Computed values

wurtzite-structure AlN with 4.17% of its cation sites occupied by B, (0001) thin film under -2% biaxial strain, one quasirandom Al46B2N48 supercell | LDA (remark: not checked against measurements) | lattice constant a 3.006 Å | lattice constant c 4.968 Å
the gas-phase dissociative ionization e⁻ + MoCpH(CO)3 → MoH(CO)3 + Cp⁺ + 2 e⁻ | ωB97M-V//ωB97X-D3(BJ) (remark: not checked against measurements) | thermochemical threshold energy at 0 K 13.35 eV
Ti(NH2)Br2(a) → TiBr2(a) + NH2(a), TiN(100), N/Ti termination | harmonic transition-state theory on r²SCAN+rVV10//rev-vdW-DF2 (remark: the same calculation in rev-vdW-DF2 missed its lab check on barriers) | log10 of the forward rate constant in s⁻¹ (200 °C) -0.6 | log10 of the forward rate constant in s⁻¹ (300 °C) 1.7 | log10 of the forward rate constant in s⁻¹ (400 °C) 3.3 | log10 of the backward rate constant in s⁻¹ (300 °C, per site at unit coverages) 10.7
ligand redistribution InCl3(g) + Si2H6(g) → InHCl2(g) + SiH3SiH2Cl(g) | transition-state theory with Eckart tunneling on PW6B95-D3(BJ)//ωB97X-D3(BJ) (remark: not checked against measurements) | log10 of the rate constant in cm³ molecule⁻¹ s⁻¹ (100 °C, high-pressure limit) -23.1 | log10 of the rate constant in cm³ molecule⁻¹ s⁻¹ (200 °C, high-pressure limit) -21.2 | log10 of the rate constant in cm³ molecule⁻¹ s⁻¹ (300 °C, high-pressure limit) -19.9 | log10 of the rate constant in cm³ molecule⁻¹ s⁻¹ (400 °C, high-pressure limit) -19.0
hydroxylated monoclinic ZrO2 (-111) surface with 4.5 bridging OH/nm², after uptake of 1.5 HF/nm², removal of one surface atom as H2O(g), 1.33 nm² surface cell | rev-vdW-DF2//r²SCAN+rVV10 (remark: not checked against measurements; a rebuilt layer, which a real surface needn't reach; an upper bound) | removal energy (at the easiest site found, with any ligands taken from the surface) 1.10 eV
pristine W(110), surface W atom (bonded to H and 10 W, and to C of the adsorbate; level with the adsorbate-free surface's top heavy atom; one of 2 alike) beside reacted SiMe2(NMe2)2 (split into C5H15N2Si (on W) and CH3 (on W)), θ = 0.88 nm⁻² | PBEsol ΔSCF on r²SCAN+rVV10 geometries (remark: its lab check passed, but had no case like this; other products may be lower) | core-level W 4f7/2 binding energy (from the Fermi level, calibrated to one measured line) 31.22 eV | core-level W 4f7/2 binding-energy shift (relative to the substrate's own line) -0.17 eV
surface reaction Ru(cyclo[C(CH2CH2)CHCHCHCH])_ads → Ru_ads + cyclo[C(CH2CH2)CHCHCHCH]_ads on Ru(10-11) | RPBE//rev-vdW-DF2 (remark: this method puts whole depositions too far uphill) | reaction energy (each species adsorbed separately) 0.38 eV
amorphous gallium zinc oxide with an atomic Ga:Zn ratio of 1:2, Zn atom (neighbours O at 1.90, 1.94 and 2.11 Å; nearest metal Ga at 2.61 Å; 5.11 Å from the defect) at an O vacancy holding one H (charge 0; as H on metal; the missing O was bonded to 1 Ga and 2 Zn; nearest metals Zn at 1.4 Å, Zn at 2.0 Å, Ga at 2.6 Å, Ga at 3.2 Å and Zn at 3.5 Å) | LAK on r²SCAN geometries (remark: not checked against measurements; a learned potential made the glass; the isotropic part lacks core polarization; this form is never the stable one in HSE06) | isotropic ⁶⁷Zn hyperfine coupling 219 MHz | principal ⁶⁷Zn hyperfine value (smallest in size) 204 MHz | principal ⁶⁷Zn hyperfine value (middle in size) 210 MHz | principal ⁶⁷Zn hyperfine value (largest in size) 244 MHz